Simulation summary

According to PBEsol, trigonal ordered In<sub>0.5</sub>Al<sub>0.5</sub>Sb [P3m1] (P3m1 chemical order, 17% hetero-pairs) has an energy relative to the P3m1 order with 33% unlike pairs of 0.828 meV/atom.
According to LDA, trigonal ordered Ga<sub>0.5</sub>Al<sub>0.5</sub>N [P3m1] (P3m1 chemical order, 17% hetero-pairs) has an energy relative to the P3m1 order with 33% unlike pairs of -0.269 meV/atom.
According to PBE, Cd2SSe [P3m1] (P3m1 order with 17% unlike pairs) (remark: doubtful: it includes the strain energy of another functional's geometry) has an energy relative to the P3m1 order with 33% unlike pairs of -0.437 meV/atom.
At the RPBE level, trigonal ordered Cd<sub>0.5</sub>Hg<sub>0.5</sub>S [P3m1] (P3m1 chemical order, 17% hetero-pairs) shows an energy relative to the P3m1 order with 33% unlike pairs of -0.799 meV/atom.
At the PBEsol level, triclinic InAlGaP<sub>3</sub> [P1] shows an energy relative to the P3m1 order with 33% unlike pairs of -10.03 meV/atom.
At the r2SCAN+SOC level, monoclinic ZnHgMgTe<sub>3</sub> [Pm] (remark: doubtful: it includes the strain energy of another functional's geometry) shows an energy relative to the P3m1 order with 33% unlike pairs of 1.219 meV/atom.
According to PBEsol, Ga2PAs [P3m1] (P3m1 order with 17% unlike pairs) (remark: doubtful: it includes the strain energy of another functional's geometry) has an energy relative to the P3m1 order with 33% unlike pairs of 0.034 meV/atom.
At the PBEsol level, trigonal ordered Mg<sub>0.5</sub>Zn<sub>0.5</sub>O [P3m1] (P3m1 chemical order, 50% hetero-pairs) shows an energy relative to the P3m1 order with 33% unlike pairs of -2.909 meV/atom.
According to PW91, trigonal ordered Ga<sub>0.5</sub>Al<sub>0.5</sub>As [P3m1] (P3m1 chemical order, 17% hetero-pairs) (remark: doubtful: it includes the strain energy of another functional's geometry) has an energy relative to the P3m1 order with 33% unlike pairs of -0.890 meV/atom.
According to HSE03, trigonal AlGa<sub>2</sub>N<sub>3</sub> [P3m1] (P3m1 chemical order, 17% hetero-pairs) (remark: doubtful: it includes the strain energy of another functional's geometry) has an energy relative to the P3m1 order with 33% unlike pairs of -0.664 meV/atom.
According to PBEsol, trigonal Cd<sub>3</sub>SeTe<sub>2</sub> [P3m1] (P3m1 chemical order, 17% hetero-pairs) has an energy relative to the P3m1 order with 33% unlike pairs of -1.132 meV/atom.
At the LDA level, Mg2ZnO3 [P63mc] shows an energy relative to the P3m1 order with 33% unlike pairs of 0.167 meV/atom.
According to PBE, trigonal Zn<sub>2</sub>CdSe<sub>3</sub> [P3m1] (P3m1 chemical order, 17% hetero-pairs) has an energy relative to the P3m1 order with 33% unlike pairs of -0.188 meV/atom.
At the MACE-MPA-0 (machine-learned potential) level, trigonal ZnCoO<sub>2</sub> [P3m1] (P3m1 chemical order, 17% hetero-pairs) shows an energy relative to the P3m1 order with 33% unlike pairs of -7.178 meV/atom.
At the r²SCAN level, hexagonal Zn<sub>3</sub>S<sub>2</sub>Se [P6<sub>3</sub>mc] shows an energy relative to the P3m1 order with 33% unlike pairs of 0.051 meV/atom.